Computed values

Formula, System, Functional, Remark, Result
"hydrogenated silicon nitride glass (SiN:H, H atomic fraction 20%) represented by Si₄₄N₆₂H₂₆", "one Kr atom, most favorable site in one cell, center to nearest glass atom 3.13 Å before insertion, shortest contact after insertion 3.13 Å for Kr–H", r²SCAN+rVV10, not checked against measurements; the glass is a bond-switching model, "gas insertion energy E_ins (w.r.t. the free gas, negative for binding) -0.39 eV; zero-point vibrational energy (ZPVE) correction to the solution energy 0.01 eV"
amorphous InGaZnO4 of low density (5.53 g/cm³), "O atom (bonded to 2 Ga and 1 Zn; 3.72 Å from the defect) at an O vacancy (charge +2; the missing O was bonded to 1 In, 1 Ga and 1 Zn; nearest metals Ga at 2.0 Å, Zn at 2.1 Å, In at 2.3 Å, Ga at 2.6 Å and Ga at 3.3 Å)", r2SCAN, such values missed their lab check; a learned potential made the glass; includes a lasting rearrangement of the glass, ¹⁷O quadrupolar coupling constant C_Q 5.28 MHz; asymmetry ηQ of the quadrupole coupling tensor 0.68